Calculated properties

compound, case, functional, remark, energy of the activated complex relative to the reactant in the gas phase [eV]
elementary step NH₃* → NH₂* + H* over Mo(110) in the presence of 1.1 adsorbed PhEt molecules per nm², "1.75 nm² cell, PhEt: ethylbenzene", r2SCAN+rVV10//rev-vdW-DF2, the same calculation in rev-vdW-DF2 missed its lab check on clean surfaces' barriers; any barrier to entering the layer is left out, -0.33
splitting of adsorbed SiCl₂I₂ into adsorbed SiCl₂I and one iodine adatom on the silicon-terminated (101̄1) plane of hexagonal MoSi₂, -, RPBE//rev-vdW-DF2, the surface itself rearranges, 1.09
the reaction SiI2* → SiI* + I* on Si-terminated C54-TiSi2(111) precovered with 17.6 Si per nm², 1.36 nm² cell, r2SCAN+rVV10//rev-vdW-DF2, the same calculation in rev-vdW-DF2 missed its lab check on clean surfaces' barriers; the layer has a lower arrangement that the search missed; the surface itself rearranges; the layer rearranges into a lower form than its reference; the search may have missed a lower arrangement of the layer, -2.74
elementary step HCOOH* → CHOH* + O* over Ru(0001) in the presence of 1.3 adsorbed PhEt molecules per nm², "1.59 nm² cell, PhEt: ethylbenzene", optB88-vdW//rev-vdW-DF2, the same calculation in rev-vdW-DF2 missed its lab check on clean surfaces' barriers; any barrier to entering the layer is left out, -0.24
reaction Al(CH3CH(CH2)CH3)2(CH2CHCH2)* → Al(CH3CH(CH2)CH3)2* + CH2CHCH2* on Al/Ni-terminated NiAl(110), -, RPBE//rev-vdW-DF2, -, 0.40
reaction NbCp(CO)4* → Nb(CO)4* + (Cp)* on Si-terminated NbSi2(10-12), -, RPBE//rev-vdW-DF2, "the barrier may be far too high, as the path may not begin at the reactant's lowest pose", 1.65
reaction Sc(Me-amd)3* → Sc(Me-amd)2* + Me-amd* on Al/Sc-terminated Al3Sc(111), "Me-amd: N,N'-dimethylacetamidinate", RPBE//rev-vdW-DF2, -, 0.43
Zn(C₂H₅)Cl(ads) → ZnCl(ads) + C₂H₅(ads) on Co(0001), -, optB88-vdW//rev-vdW-DF2, "the same calculation in rev-vdW-DF2 missed its lab check; only an estimate, as no saddle converged; a reactant or product has no intact minimum", -1.00
"transfer of one hydrogen atom from NH₃* to the surface, leaving NH₂*, on Ir(111) initially covered with 1.9 EtCp groups/nm²", 1.61 nm² cell, rev-vdW-DF2, this method missed its lab check on clean surfaces' barriers; any barrier to entering the layer is left out, 0.28
the reaction AlH2I* → AlH2* + I* on Al/Ir-terminated IrAl(110), -, RPBE//rev-vdW-DF2, "the barrier may be far too high, as the path may not begin at the reactant's lowest pose; the saddle is mainly another motion than the bond's breaking", -2.37
reaction RuCp2* → Ru(Cp)* + (Cp)* on Al-terminated RuAl(100), -, RPBE//rev-vdW-DF2, the saddle is mainly another motion than the bond's breaking, 2.23
elementary step BH₃* → BH₂* + H* on Cl-covered Rh(111) with 7.0 preadsorbed Cl atoms per nm², 1.01 nm² cell, r2SCAN+rVV10//rev-vdW-DF2, the same calculation in rev-vdW-DF2 missed its lab check on clean surfaces' barriers; any barrier to entering the layer is left out; the slab's lower magnetic state isn't used, -1.58
the reaction Ru(acac)3* → Ru(CH3C(O)CC(CH3)O)(acac)2* + H* on Ru/Si-terminated CsCl-type RuSi(110), acac: acetylacetonate, RPBE//rev-vdW-DF2, "the barrier may be too low, as DFT didn't follow the whole path", 2.95
the reaction Al(CH2CHCH2)(N(CH3)2)2* → Al(CH2CHCH2)(N(CH3)2)* + N(CH3)2* on Al/Co-terminated CoAl(110), -, RPBE//rev-vdW-DF2, -, -0.68
reaction Cu(iPr-amd)* → Cu(CH3CH(CH2)NC(CH3)NCH(CH3)CH3)* + H* on Al-terminated θ-CuAl2(001) precovered with 21.9 Cu per nm², "1.83 nm² cell, iPr-amd: N,N'-diisopropylacetamidinate", optB88-vdW//rev-vdW-DF2, "the same calculation in rev-vdW-DF2 missed its lab check on clean surfaces' barriers; the surface itself rearranges; counts from the reactant's rearranged layer; the top may be too high, as its layer is in a higher form than the reactant's; the layer is metastable", -3.12
SiCl₃CH₃* decomposition to CH₃* and SiCl₃* over the Si-terminated (210) facet of TiSi (lattice parameters ordered b < c < a), -, RPBE//rev-vdW-DF2, "a lower path, on which other bonds change too, may exist", 2.58
the reaction SiBr3N(CH3)2* → SiBr2N(CH3)2* + Br* on Si-terminated tetragonal WSi2(112), -, RPBE//rev-vdW-DF2, -, 1.05
the reaction Ti(CH3CH(CH3)O)4* → Ti(CH3CH(CH3)O)3(CH3C(CH3)O)* + H* on Al-terminated Al3Ti(110) precovered with 5.9 CH3 per nm², 1.87 nm² cell, r2SCAN+rVV10//rev-vdW-DF2, "the same calculation in rev-vdW-DF2 missed its lab check on clean surfaces' barriers; the barrier may be too low, as DFT didn't follow the whole path", 0.51
splitting of chemisorbed SiCl₃OCH₃ into adsorbed SiCl₂OCH₃ and a chlorine adatom on Si-terminated TaSi₂(101̄2), -, RPBE//rev-vdW-DF2, -, 1.03
Al(CH₃)₃(ads) → Al(CH₃)₂(ads) + CH₃(ads) on Cu(111), -, RPBE//rev-vdW-DF2, "only an estimate, as no saddle converged", 0.52
elementary step CH₄* → CH₃* + H* at the Hf/N-terminated (100) surface of HfN, -, RPBE//rev-vdW-DF2, -, 1.56